Computed values

1. Ge-N bond-breaking reaction in wet etching of an oxidized germanium nitride surface (modeled as the cluster GeF3-NH2) by aqueous HCl, microsolvated by 3 additional H2O, c(preassociated etchant) = 1 mol/L, associative path: ωB97M-V/C-PCM//B3LYP-D4 (remark: this method missed its lab check) Gibbs energy barrier at 25 °C (largest rise from the reactants or any minimum reached first) 90.2 kJ/mol, log10 of the Eyring rate per bond in s⁻¹ (25 °C, 1 mol/L of preassociated etchant) -3.0
2. aq. ClO⁻ oxidation of SiH2F-SiH3 (Si-Si bond, Si cluster model), microsolvated by 3 additional H2O, c(etchant) = 1 mol/L, oxidation in multiple steps: r2SCAN-D4/SMD//B3LYP-D4 (remark: this method missed its lab check; rough, as its top isn't a saddle; only the oxidant's O transfer was searched, and its Cl transfer may be much faster) Gibbs energy barrier at 25 °C (largest rise from the reactants or any minimum reached first) 38.3 kJ/mol, log10 of the Eyring rate per bond in s⁻¹ (25 °C, 1 mol/L of etchant) 6.1